First-principles data

* bare Ru(0001), reaction [C2H3O2]* + AlMe3 → Me* + [C2H3O2]AlMe2* (AlMe3 = trimethylaluminium) at a full inhibitor layer of acetic acid (bound by AcOH → C2H3O2* + ½ H2; 7.6 per nm²), less one molecule per cell,, 1.57 nm² cell: r2SCAN+rVV10 (remark: an unconfirmed saddle) reacting Al-O distance at the transition state 2.77 Å, reacting Al-C distance at the transition state 1.97 Å, reacting C-Ru distance at the transition state 2.49 Å
* amorphous Al2O3 with 7.2 OH per 100 Å² of surface, reaction AlMe3 → AlMe2* + Me* (AlMe3 = trimethylaluminium) at a full inhibitor layer of bis(dimethylamino)dimethylsilane (bound by SiMe2(NMe2)2 + H* → SiC4H12N* + C2H7N; 1.8 per nm²), less one molecule per cell,, simulation cell cross-section 1.11 nm²: r2SCAN+rVV10 (remark: one patch of a glass that a learned potential made; the slab has a lower form) reacting Al-O distance at the transition state (shorter of two) 1.78 Å, reacting Al-O distance at the transition state (longer of two) 2.87 Å, reacting C-Al distance at the transition state (shorter of two) 2.08 Å, reacting C-Al distance at the transition state (longer of two) 2.41 Å